BLYP+D3 gives ordered Ga0.75Al0.25N [P3m1, no. 156] ((10-10) plane strained biaxially by +0.5%) a mean electron mass of 0.21 electron masses.
mBJ predicts that FeCu2SiTe4 [Fmm2, no. 42] has a largest spin moment on one atom of 3.162 μB.
MACE-MPA-0 (machine-learned potential) predicts that ordered In0.5Al1.5O3 [R3, no. 146] (+1.5% biaxial (10-10) strain at constant perpendicular cell length) has an energy relative to the unstrained cell of 6.214 meV/atom and a mean in-plane stress, positive in tension of 6.529 GPa.
rev-vdW-DF2 predicts that Cr4OTe3Cl4 [Pmm2, no. 25] has a density of states within about 0.4 eV of the Fermi level of 0.435 states/eV per atom, a spin polarisation near the Fermi level of 77.73 % and a largest spin moment on one atom of 3.340 μB.
PBE gives ordered Co2Si0.25Ge0.75 [P-6m2, no. 187] (remark: doubtful: the average over energy may be far from the value at the Fermi level itself, and can even change the other way) a density of states within about 0.4 eV of the Fermi level of 1.209 states/eV per atom.
PBEsol predicts that Co2Rh [C2/m, no. 12] (-1% axial strain in the [010] direction) has a density of states within about 0.2 eV of the Fermi level of 1.470 states/eV per atom, a spin polarisation near the Fermi level of -17.81 %, a largest spin moment on one atom of 1.703 μB, an energy relative to the unstrained cell of 1.232 meV/atom and a uniaxial stress, positive in tension of -3.357 GPa.
PBE predicts that CaMnO2 [R-3m] (remark: not the ground state) has an energy of formation of -2.10 eV per atom.
optB88-vdW predicts that InGaS2 [R3m] has a hole mass (harmonic mean over directions) of 0.247 m_e, a shear modulus (Hill average) of 17.48 GPa, a Young's modulus (Hill average) of 44.00 GPa, an elastic constant C11 of 80.75 GPa and an elastic constant C12 of 23.49 GPa.
PBEsol gives PbGe2SiO8 [Cmmm, no. 65] (remark: doubtful) a static permittivity of 21.7.
In experiments on Rh (Fm-3m), the longitudinal speed of sound is 6190 m/s, the transverse speed of sound is 3470 m/s and the Debye temperature is 480 K (0 K). GFN1-xTB (tight binding) predicts that face-centered cubic Rh has a longitudinal speed of sound in a polycrystal of 5.101 km/s, a transverse speed of sound in a polycrystal of 2.722 km/s and an elastic Debye temperature of 373.6 K.
r2SCAN gives Al2Ga3InP6 [Cm, no. 8] a density of 3.686 g/cm³, a mean distance to the nearest neighbour of 2.372 Å, a lattice constant a of 20.28 Å, a lattice constant b of 3.898 Å, a lattice constant c of 6.424 Å and a β of the conventional cell of 90.04 °.
PBE gives HfCoNiSi2 [I-4m2] (-0.75% biaxial strain in the (100) plane) a calculated band gap of 0.00 eV.
PBE predicts that ZnRu2Sr6O12 [C2/m, no. 12] ((001) plane strained biaxially by +0.75%) has a volume of 14.2 Å³ per atom.
PBEsol gives ordered Hf0.5Zr0.5O2 [Pc, no. 7] a shortest distance from Hf to its first shell of neighbours of 2.041 Å and a longest distance from Hf to its first shell of neighbours of 2.218 Å.
PBEsol predicts that ordered PbHf0.5Ti0.5O3 [P4mm, no. 99] ((001) plane strained biaxially by +2%) has a strain normal to the (001) plane of -1.967 %.
PBE predicts that HfZr3S8 [Pmmm] has an energy of formation of -1.26 eV per atom.